Computed values

gaseous NbO(OH) (name: hydroxooxoniobium) was studied in G0W0@ωB97X-D3(BJ)//ωB97X-D3(BJ) (remark: not checked against measurements), where its binding energy of occupied level 7 counted down from the HOMO, degenerate levels counted once equals 16.9 eV, its binding energy of occupied level 8 counted down from the HOMO, degenerate levels counted once equals 26.7 eV and its binding energy of occupied level 9 counted down from the HOMO, degenerate levels counted once equals 30.2 eV. Within G0W0@ωB97X-D3(BJ)//ωB97X-D3(BJ), gaseous SbMe (name: methylantimony) (remark: not checked against measurements) is found to have a binding energy of occupied level 7 counted down from the HOMO, degenerate levels counted once of 22.5 eV. Within G0W0@ωB97X-D3(BJ)//ωB97X-D3(BJ), gaseous CoCl2(PH3) (name: dichloro(phosphine)cobalt) (remark: not checked against measurements) is found to have a binding energy of occupied level 7 counted down from the HOMO, degenerate levels counted once of 11.3 eV, a binding energy of occupied level 8 counted down from the HOMO, degenerate levels counted once of 11.5 eV, a binding energy of occupied level 9 counted down from the HOMO, degenerate levels counted once of 11.7 eV, a binding energy of occupied level 10 counted down from the HOMO, degenerate levels counted once of 11.7 eV, a binding energy of occupied level 11 counted down from the HOMO, degenerate levels counted once of 11.8 eV and a binding energy of occupied level 12 counted down from the HOMO, degenerate levels counted once of 11.9 eV. gaseous SBr2 (name: sulfur dibromide) was studied in G0W0@ωB97X-D3(BJ)//ωB97X-D3(BJ) (remark: not checked against measurements), where its binding energy of occupied level 7 counted down from the HOMO, degenerate levels counted once equals 21.2 eV, its binding energy of occupied level 8 counted down from the HOMO, degenerate levels counted once equals 25.0 eV and its binding energy of occupied level 9 counted down from the HOMO, degenerate levels counted once equals 26.6 eV.